Calculations on the (01-18) surface of Sc4N3 (R-3m) with r2SCAN meta-GGA yield a work function of 2.50 eV.

Calculations on a (101) slab of LuSc₂WRu₄ intermetallic (P4/mmm, No. 123) with r2SCAN meta-GGA yield a work function of 3.76 eV.

Calculations on a (211) slab of Co₅Pt₄ intermetallic (I4/mmm, No. 139) with r2SCAN meta-GGA yield a work function of 4.80 eV.

Calculations on a (100) slab of magnesium palladium antimonide (MgPd₈Sb₂) (Immm, No. 71) with r2SCAN meta-GGA yield a work function of 4.59 eV.

Calculations on a (010) slab of titanium oxide (Ti₆O₁₁) (C2/m, No. 12) with r2SCAN meta-GGA yield a work function of 3.81 eV.

Calculations on the (40-1) surface of LaCoAl (C2/m) (no spin) with DFT (PBEsol) yield a work function of 3.06 eV.

With r2SCAN meta-GGA, we obtain for a (021) slab of Dy₃Ni₃Cu intermetallic (Cmcm, No. 63) (ISPIN = 1) a work function of 2.94 eV.

Calculations on the Sc₂Ti₃B₂C₄ (112̄2) surface (P6₃/mmc, No. 194) with r2SCAN meta-GGA yield a work function of 3.22 eV.

Calculations on a (110) slab of Au₄Al₃ intermetallic (I4/mmm, No. 139) with r2SCAN meta-GGA yield a work function of 4.68 eV.

With r2SCAN meta-GGA, we obtain for the (100) surface of TiMnSi2 (Pbam) a work function of 3.97 eV.

Calculations on a (112) slab of NiCu₃ intermetallic (Cmmm, No. 65) (ISPIN = 1) with RPBE yield a work function of 4.59 eV.

With r2SCAN meta-GGA, we obtain for the (010) surface of Mg9Be (Pmmn) a work function of 3.83 eV.